Calculated properties

According to LDA, minium (Pb₃O₄) (remark: doubtful: it includes the strain energy of another functional's geometry) has a formation energy of -1.3 eV per atom. When it is measured, the formation enthalpy is -718 kJ/mol, or -1.06 eV/atom (298 K).
At the r²SCAN level, the CaAu₂Si₂(100) surface [I4/mmm] (8.6 Å thick) shows a density of states within about 0.2 eV of the Fermi level of 0.306 states/eV per atom.
At the r2SCAN+D3(BJ) level, Ga₄AlP₄As [I4̄m2] shows a calculated smallest direct gap of 1.728 eV.
According to GGA-PBEsol, Ga substituting for In (GaIn) in LaCuIn [P31m] (substituted fraction x = 1/9) has a density of states within about 0.4 eV of the Fermi level of 0.646 states/eV per atom.
At the rev-vdW-DF2 level, the Ti₂MoAl(110) surface [P4/mmm] (11.4 Å thick) shows a density of states within about 0.2 eV of the Fermi level of 1.037 states/eV per atom.
At the r²SCAN level, the CdS(112̄0) surface [R3m] (4.1 Å thick) shows a surface energy of 0.4 J/m².
According to rev-vdW-DF2, a two-dimensional crystal of W₂STe₃ [Pm] (thickness 1 layer) has a formation energy of -0.2 eV per atom.
At the GGA-PBEsol level, the CuAl₄(110) surface [I4/mmm] (4.0 Å thick) (remark: doubtful) shows a density of states within about 0.2 eV of the Fermi level of 0.545 states/eV per atom.
At the r²SCAN level, Cu₂ZnSnSeTe₃ [Cm] shows a formation energy of -0.3 eV per atom.
According to GAM, Sn substituting for Al (SnAl) (8-fold site) in CoAgAl₃ [P3m1] (substituted fraction x = 1/18) has a substitution energy of -0.3 eV.
At the N12-SX level, the (010) surface of AgZnGaSe3 [Cm] (8.0 Å film) (remark: doubtful: this k-mesh is coarse for a metal) shows an electron affinity of 3.6 eV.
At the SG4 level, neutral Mg on the Zn site (MgZn) (site 1 of 2) in MgSn₃Zn₂O₆ [Cm] (24-atom supercell, elemental reference states) (remark: doubtful: it includes the strain energy of another functional's geometry) shows a formation energy of -2.2 eV.
According to r²SCAN, Fr₂Li₂ZnHgSe₄ [C222] has a hole mass (harmonic mean over directions) of 0.510 m_e and an energy of mixing from FrLiHgSe2 and FrLiZnSe2 in the I-4m2 structure of -6.684 meV/atom.
At the PET-OMat-S (machine-learned potential) level, Ru₅Co₃ [P3m1] shows an elastic constant C44 of 119.9 GPa, a Poisson's ratio (Hill average) of 0.259, a longitudinal speed of sound in a polycrystal of 6.192 km/s, a transverse speed of sound in a polycrystal of 3.530 km/s and an elastic Debye temperature of 499.2 K.
According to PET-OMat-S (machine-learned potential), Ti₂Pd₂GaBi [I4̄2d] has a bulk modulus of 110 GPa.
According to LDA, a neutral P-on-In antisite (site 1 of 3) in In7GaP8 [Fmm2] (32-atom cell, from the pure elements) (remark: doubtful: it includes the strain energy of another functional's geometry) has a formation energy of 2.2 eV.